Simulation summary

C18H14O (P21, No. 4) by r2SCAN+rVV10 → energy above hull 279 meV/atom, cohesive energy 5.22 eV/atom, density 1.25 g/cm³